First-principles data

* amorphous InGaZnO4 of low density (5.53 g/cm³), O atom (neighbours Ga at 1.83 Å (which has 4 O), Ga at 1.87 Å (3 O), Zn at 1.90 Å (4 O); 3.48 Å from the defect) at an O vacancy (charge 0; the missing O was bonded to 3 In and 1 Ga; nearest metals In at 1.5 Å, Ga at 1.8 Å, In at 2.6 Å, In at 2.7 Å and Ga at 3.2 Å): LAK with a full core hole on r2SCAN geometries (remark: such values missed their lab check; a learned potential made the glass; includes a lasting rearrangement of the glass) O K-edge absorption onset shift relative to the same atom without the defect 0.02 eV, shift in the center of gravity of the O K-edge absorption relative to the same atom without the defect 0.16 eV
* clean Mo(110) surface, reaction MoCp2H2 → C10H11Mo* + H* (by C-H scission; MoCp2H2 = bis(cyclopentadienyl)dihydridomolybdenum) at a full inhibitor layer of bis(dimethylamino)dimethylsilane (bound by SiMe2(NMe2)2 → SiC6H17N2* + ½ H2; 2.0 per nm²), 1.54 nm² supercell: optB88-vdW//r2SCAN+rVV10 (remark: not checked against measurements; the inhibitors move aside, over an unknown barrier; the top may be a constrained point on the way into the layer) transition-state level, with the zero of energy at the separated reactants 0.87 eV, change in transition-state energy due to the inhibitor (inhibited − uninhibited, most favorable site on each) 3.42 eV
* bare NiAl(110), surface Ni atom (bonded to 6 Al and 4 Ni, and to O of the adsorbate; 0.2 Å below the adsorbate-free surface's top heavy atom) beside reacted Cr(CO)6 (split into C5CrO5 (on Al and Ni) and CO (on Ni)), coverage 1.08 per nm²: PBEsol ΔSCF on r2SCAN+rVV10 geometries (remark: its lab check passed, but had no case like this; other products may be lower) Fermi-referenced Ni 2p3/2 XPS binding energy calibrated to a single measured peak 852.35 eV, Ni 2p3/2 binding energy shift relative to the substrate peak -0.52 eV
* rutile SnO2 in P4_2/mnm, As incorporated on the Sn sublattice, q = +1: GGA-PBEsol on-site force constant of As along the softest direction 21.4 eV/Å², intermediate principal on-site spring constant k_mid of arsenic 23.4 eV/Å², As self-force constant along the stiffest principal axis 31.3 eV/Å²
* gas-phase dissociative electron attachment e⁻ + Hf(NMe2)3(OEt) → Hf(NMe2)3 + OEt⁻: PBE0-D3(BJ)//ωB97X-D3(BJ) (remark: not checked against measurements) thermodynamic threshold (T = 0 K) 3.58 eV
* the reaction Ru(CH2CHCH2)(CH2CCH2)(cod)* → Ru(CH2CHCH2)(cod)* + CH2CCH2* on Ru(0001), cod: 1,5-cyclooctadiene: rev-vdW-DF2 (remark: this method puts whole depositions too far uphill; a bond is so stretched that an adsorbate may be little more than its pieces) reaction energy for separately adsorbed reactants and products -0.38 eV
* Al3Sc in Pm-3m, free-standing 0.61 nm thick (100) film, 3 atomic layers, both faces Al-terminated, with 6 H atoms/nm² adsorbed in an ordered layer on the top face, 300 K, current along [010]: PBEsol on rescaled r2SCAN geometries (remark: not checked against measurements) ballistic conductance per unit width at E − EF = -0.2 eV 5.73 G₀/nm, ballistic conductance per unit width at E − EF = -0.1 eV 5.54 G₀/nm, ballistic conductance per unit width at E − EF = +0.1 eV 5.09 G₀/nm, ballistic conductance per unit width at E − EF = +0.2 eV 4.78 G₀/nm
* gas-phase reaction SiH3(NiPr2) → SiH4 + iPrN=CMe2: transition-state theory on PBE0-D3(BJ) (remark: not checked against measurements) log10 of the high-pressure-limit rate constant in s⁻¹ at 200 °C -18.3, log10 of the high-pressure-limit rate constant in s⁻¹ at 300 °C -12.8, log10 of the high-pressure-limit rate constant in s⁻¹ at 400 °C -9.0
* rocksalt NiH, geometry optimized at the r²SCAN level: LAK + Boltzmann transport with a constant mean free path (remark: the same calculation in r2SCAN missed its lab check) apparent charge-carrier density from the modulus of the mean Hall constant at 295 K 27.6 ×10²² cm⁻³, carrier Hall mobility normalised to a mean free path of 1 nm at 295 K 0.325 cm²/Vs
* aqueous-phase Si-N cleavage by HF + H3PO4 in Si(NH2)3-NHSiH3 (SiN cluster model), 3 additional explicit water molecules, 1 M preassociated etchant, alternative associative pathway, not the lowest path found: LC-ωPBE-D3(BJ)/SMD//B3LYP-D4 (remark: this method missed its lab check; the vibrations don't confirm a saddle; ωB97M-V's Si-N barriers are far below those from measured etch rates) maximum Gibbs energy rise from the reactants or any minimum to a later transition state at 25 °C 107.1 kJ mol⁻¹
* the gas-phase dissociative ionization e⁻ + FeO2 → FeO⁺ + O + 2 e⁻: PBE0-D3(BJ)//ωB97X-D3(BJ) (remark: not checked against measurements; a ground state's spin is unsure) thermodynamic threshold (T = 0 K) 12.38 eV
* zinc blende AlN with B on 8.33% of the cation sites and Lu on 8.33% of the cation sites, stress-free, one quasi-random Al40B4Lu4N48 cell: r2SCAN+rVV10 N effective coordination number 3.7, mean bond length around N 1.865 Å
* monoclinic ZrO2, As incorporated on the O sublattice, charge 0, spin 1/2, on the O site with 3 Zr at a mean 2.09 Å, about C1 symmetry, nucleus: As with 4 Zr at 2.49 to 2.83 Å and 3 O at 2.60 to 2.81 Å, part of the defect and with the most spin: r2SCAN on HSE06 geometries (remark: this charge is never the stable one) eQV_zz/h at the ⁷⁵As nucleus 255 MHz, Voronoi spin population of the atom 0.550 electrons
* amorphous multicomponent oxide with In, Ga and Zn cations in a mole ratio of 10:1:1, O atom (bonded to 2 In, 1 Ga and 1 Zn at 1.87 to 2.43 Å), quenched, defect-free, sample ID 4: r2SCAN with semicore states (remark: such values missed their lab check; a learned potential made the glass) ¹⁷O quadrupolar coupling constant C_Q 2.02 MHz
* reaction Al(CH3)2(Cp)* → Al(CH3)(Cp)* + CH3* on Al/Co-terminated CoAl(110): r2SCAN+rVV10//rev-vdW-DF2 (remark: the same calculation in rev-vdW-DF2 missed its lab check; no saddle, as the path falls straight to the products; the slab's lower magnetic state isn't used) energy of the highest point on the proposed path relative to the adsorbed reactant 0.07 eV, apparent activation energy along the proposed path, relative to the reactant in the gas phase -2.34 eV
* cubic MgAg2Zn in Fm-3m: r²SCAN (remark: not checked against measurements) AFS (sum of spin-up and spin-down) 34.7 Å⁻², ⟨vF⟩ 14.4 ×10⁵ m/s, density of states at the Fermi level 0.251 states/(eV atom)